DFT results

* NiPt3 (space group Pmmm): DFT (r2SCAN) (remark: without LO-TO splitting) top zone-centre optical mode 196 cm⁻¹
* Y4SbS3 (space group I4/mmm): hybrid DFT (HSE06) (remark: without LO-TO splitting) top zone-centre optical mode 310 cm⁻¹
* L12 Pt3Al, (001) biaxial strain, ε = -3.6%: hybrid DFT (HSE06) (remark: without LO-TO splitting) top zone-centre optical mode 248 cm⁻¹
* Cd4Zn2Se5Te (space group P3m1, No. 156), pressurized to 0.5 GPa: PET-OMat-S (machine-learned potential) (remark: without LO-TO splitting) top zone-centre optical mode 210 cm⁻¹
* LuScB2O6 (space group R-3, No. 148): DFT (PBEsol) (remark: without LO-TO splitting) top zone-centre optical mode 1228 cm⁻¹
* YGaSe3 (space group R3m): MACE-MPA-0+D3(BJ) (machine-learned potential) (remark: without LO-TO splitting) top zone-centre optical mode 285 cm⁻¹
* CrB-type ScGa: hybrid DFT (HSE06) (remark: without LO-TO splitting) top zone-centre optical mode 242 cm⁻¹
* Sr4CdO5 (space group I4/mmm, No. 139): MACE-MPA-0 (machine-learned potential) (remark: without LO-TO splitting) top zone-centre optical mode 477 cm⁻¹